* Sn2Bi3InSe8 (C2/m): AM05 (remark: doubtful: it includes the strain energy of another functional's geometry) formation energy -0.4 eV/atom
* YAl, (001) film, about 11 Å thick, with In for the outermost Al: MGGAC density of states within about 0.2 eV of the Fermi level 0.692 states/eV per atom
* TiMoSe<sub>4</sub> (C2/m): r2SCAN+D3(BJ) mean spacing of the layers 6.383 Å
* silicon monotelluride (R-3m), 2D sheet, 2 monolayers: r2SCAN+rVV10 mean distance to the nearest neighbour 2.671 Å, height between the outermost atoms 12.48 Å, mean spacing of the layers 7.997 Å
* BaNi<sub>4</sub>O<sub>8</sub> (R-3m), Sn<sub>Ni</sub> (site 1 of 2), 1 of 8 replaced: DFT (PBEsol) (remark: doubtful: the cells may differ in a second way, such as a distortion that only some of them made, so their differences needn't come from the stated change) density of states within about 0.4 eV of the Fermi level 0.464 states/eV per atom, spin polarisation near the Fermi level 57.55 %
* Li2TeCl6 (P-31m), sheet, 2 layers: HISS+SOC computed smallest direct gap 3.741 eV
* Zr2Ti3N5 (Immm), neutral B interstitial, 50-atom cell: r2SCAN+SOC density of states within about 0.4 eV of the Fermi level 0.384 states/eV per atom
* Ta<sub>3</sub>B<sub>2</sub> (P4/mbm): r2SCAN meta-GGA lattice constant a 6.188 Å, lattice constant c 3.290 Å [measured: a = 6.184 Å (U3Si2 type)]
* Pd4Au5 (I4/mmm), (100) surface, 4.3 Å film: HSE03 computed band gap 0.0 eV
* CaBiO<sub>2</sub>I (I4mm), (100) surface plane, slab thickness = 9.9 Å: HSE06 hybrid DFT computed smallest direct gap 1.354 eV
* RuSn (Pm-3m), (110) surface plane, slab thickness = 18.1 Å: optB88-vdW (remark: doubtful: it includes the strain energy of another functional's geometry) surface energy 0.8 J/m2
* Ge<sub>4</sub>Bi<sub>3</sub>InTe<sub>10</sub> (Pm), Ge<sub>Te</sub><sup>0</sup> (site 10 of 10), 36-atom simulation cell, with respect to the elemental phases: r2SCAN+rVV10 formation energy 1.4 eV
* TiNbO4 (I41md), (110) surface, 9.4 Å film: DFT-LDA (remark: doubtful: it includes the strain energy of another functional's geometry) surface energy 1.2 J/m2
* BaNi<sub>2</sub>Al<sub>9</sub> (P6/mmm), Ag<sub>Ni</sub>, 1 of 4 replaced: HSE06 hybrid DFT density of states within about 0.4 eV of the Fermi level 0.313 states/eV per atom
* eldfellite (NaFeS<sub>2</sub>O<sub>8</sub>), Ru<sub>Fe</sub>, 1 of 4 replaced: MS-PBEl (remark: not the ground state; doubtful: it includes the strain energy of another functional's geometry) substitution energy 1.9 eV
* ordered Ta<sub>0.4375</sub>Nb<sub>0.5625</sub> (Pm-3m), V<sub>Ta</sub><sup>0</sup> (site 3 of 3), supercell size: 32 atoms: OFR2 density of states within about 0.4 eV of the Fermi level 1.222 states/eV per atom